{"compound": "spinel zinc gallium oxide", "space_group": "Fd-3m, no. 227", "system": "carriers: electrons", "method": "PBEsol, with HSE06's band energies", "electron mobility along the highest-mobility axis (full matrix elements) [cm² V⁻¹ s⁻¹]": 370, "weighted electron mobility μ(m*_DOS/me)^(3/2) [cm² V⁻¹ s⁻¹]": 54, "electron momentum relaxation time [fs]": 61, "absolute value of the Seebeck coefficient S at n = 10¹⁸ cm⁻³ (n-type, same model) [μV/K]": 280, "acoustic-mode share of the resistance to electron transport, to the nearest 5 percent [%]": 0.00, "m*_DOS (electrons, HSE06 bands) [m_e]": 0.28}
{"compound": "K2PdH6 (potassium palladium hydride)", "space_group": "Fm-3m, no. 225", "method": "r²SCAN+rVV10", "shear modulus [GPa]": 10, "modulus of elasticity in tension [GPa]": 26}